First-principles data

formula, space group, theory, average ACBN0 Hubbard U on the p orbitals of the most electronegative anion [eV]
1T-ZrSe2, P-3m1, PBEsol with ACBN0's U's, 4.6